Simulation summary

Formula; Space group; System; Method; Remark; Result; experiment
OsPr6Te2; P-62m; -; r2SCAN+rVV10; 4f moments left out; net moment 0.0 μB per atom; -
NaGe3N4; Aea2; -; r2SCAN+rVV10; -; net moment 0.0 μB per atom; -
delafossite YCuO2; R-3m; -; HSE06; -; "calculated least direct gap 4.01 eV; calculated band gap with spin-orbit coupling 3.90 eV"; YCuO2 (phase not stated): optical gap 3.5 eV
Pt2PdTa; I4/mmm; -; PBEsol with the coupling to phonons, with spin-orbit coupling; -; Sommerfeld coefficient γ, with spin-orbit coupling 4.03 mJ/(mol K²); -
YZr2B6; P6/mmm; (10-13) surface; r2SCAN; -; work function 3.6 eV; -
PaNTe; P4/nmm; -; r2SCAN+D4; -; bulk modulus 49 GPa; -
InP10N17; Cm; -; HSE06; -; net moment 0.0 μB per atom; -
Sb2Te; P-3m1; -; r2SCAN+rVV10; -; "width of the hyperbolic range of photon energy 0.00 eV; chroma C* 2; lightness L* 88; redness a* 0.00; yellowness b* -1; least plasma energy over polarisations 3.77 eV"; -